Calculated properties

| crystal | system | functional | remark | N 1s photoemission binding-energy shift ΔEb from the N site bonded to 2 H and C in an isolated aniline molecule [eV] | initial-state part of the N 1s shift (relative to N bonded to 2 H and C in gaseous aniline) [eV] | final-state (screening) part of the N 1s shift (relative to N bonded to 2 H and C in gaseous aniline) [eV] |
|---|---|---|---|---|---|---|
| hydroxylated α-Al2O3(0001), with 5.1 terminal OH and 5.1 bridging OH per nm² | N atom (in C6H8N, which has no bond to the surface; bonded to 3 H and C; donating 3 H bonds to O) of reacted aniline (turned into C6H8N (with H from the slab, with no bond to the surface)), coverage 0.73 per nm² | r²SCAN ΔSCF on r²SCAN+rVV10 geometries | not checked against measurements; other products may be lower | 1.57 | 2.53 | -0.96 |